Simulation summary

PBEsol run on Ga2Al4AsSb5 (Pmm2) (remark: without LO-TO splitting) finished: highest-frequency Γ mode without LO–TO splitting = 332 cm-1